First-principles data

| Crystal | System | Functional | Remark | Energy of the crystal that it was cut from relative to the bulk monoclinic (P21/c) phase [meV per cation] |
|---|---|---|---|---|
| free-standing (001) slab of polar orthorhombic (Pca21) HfO2 with 6 cation layers | polar axis c, with 1 × (O replaced by 2 Cl) on each face per 26 Å² cell, faces named by its polarization as cut | r2SCAN+rVV10 | not checked against measurements | 44.8 |
| unsupported (112) nanosheet comprising 8 cationic layers of t-ZrO2 (P42/nmc) | indexed on a 3.6 × 3.6 × 5.2 Å cell, with 4 H2O taken up on each face per 37 Å² cell | PBEsol on r2SCAN+rVV10 geometries | not checked against measurements | 78.7 |